Simulation summary

* RbNaInCl3 in P21/m: r2SCAN+rVV10 electron effective mass along the b axis 0.71 m₀, electron effective mass m* parallel to the reciprocal axis a* 0.99 m₀, electron effective mass along c 3.7 m₀